With r²SCAN, we obtain for CsBiO2 [C2/c] a magnetic moment per atom of 0.0 μ_B/atom. With r²SCAN, we obtain for Li2TiGe2B2O10 [C2] an average volume per atom of 11 Å^3/atom. With BSE on r2SCAN, we obtain for LiOH [P4/nmm] an O K-edge XLD of 4.471 Mb and an energy of the first O K-edge peak below the conduction band minimum (BSE) of 2.9 eV. Calculations on Tb2Mo2C3 [C2/m] with PBEsol, at 300 K with vibrations yield a finite-temperature volume V at 300 K (DFT-PBEsol, vibrations included) of 14.67 Å^3/atom.